Computed values

Compound & Space group & Theory & Result \\
\hline
CoNi5Pt6 & Cmmm & r²SCAN+SOC & magnetic anisotropy constant K 0.30 MJ/m³; E$_{MAE}$ 0.050 meV per magnetic atom \\
VSbSe$_{4}$ & C2/m & r²SCAN+SOC & magnetic anisotropy constant K 0.028 MJ/m³; E$_{MAE}$ 0.026 meV per magnetic atom \\
MnNiGe & P4/nmm & r²SCAN+SOC & magnetic anisotropy constant K -0.11 MJ/m³; E$_{MAE}$ -0.029 meV per magnetic atom \\
YMnRhSi2 & I-4m2 & r²SCAN+SOC & magnetic anisotropy constant K 0.035 MJ/m³; E$_{MAE}$ 0.018 meV per magnetic atom \\
Zr$_{6}$FeAu$_{2}$ & P-62m & r²SCAN+SOC & magnetic anisotropy constant K -0.51 MJ/m³; E$_{MAE}$ -0.58 meV per magnetic atom \\
Ni$_{4}$Au & I4/m & r²SCAN+SOC & magnetic anisotropy constant K 1.14 MJ/m³; E$_{MAE}$ 0.11 meV per magnetic atom; μ₀H_K 5.1 T; magnetic hardness parameter √(K/(μ₀M_s²)) 2.13; theoretical maximum energy product 63 kJ/m³ \\
NiPd$_{3}$Zn & C2/m & r²SCAN+SOC & magnetic anisotropy constant K 0.15 MJ/m³; E$_{MAE}$ 0.066 meV per magnetic atom; μ₀H_K 1.9 T; magnetic hardness parameter √(K/(μ₀M_s²)) 2.14; theoretical maximum energy product 8 kJ/m³ \\
Mo2Co3Ir3 & Amm2 & r²SCAN+SOC & magnetic anisotropy constant K 1.06 MJ/m³; E$_{MAE}$ 0.23 meV per magnetic atom \\
Sr3Fe2O5Cl2 & I4/mmm & r²SCAN+SOC & magnetic anisotropy constant K -0.26 MJ/m³; E$_{MAE}$ -0.15 meV per magnetic atom \\
CoNiGe$_{2}$ & Pmc2$_{1}$ & r²SCAN+SOC & magnetic anisotropy constant K 0.046 MJ/m³; E$_{MAE}$ 0.015 meV per magnetic atom \\
CoTaTe$_{2}$ & P2$_{1}$/c & r²SCAN+SOC & magnetic anisotropy constant K 0.70 MJ/m³; E$_{MAE}$ 0.40 meV per magnetic atom \\
Ca$_{2}$GdBiO$_{6}$ & R3 & r²SCAN+SOC & magnetic anisotropy constant K 0.011 MJ/m³; E$_{MAE}$ 0.010 meV per magnetic atom \\